Calculated properties

MoRh (space group #11) was studied in optB86b-vdW, where its electronic DOS in a window of about ±0.2 eV centered on the Fermi energy equals 0.788 states/eV per atom and its average electron speed at the Fermi level equals 5.020 10⁵ m/s.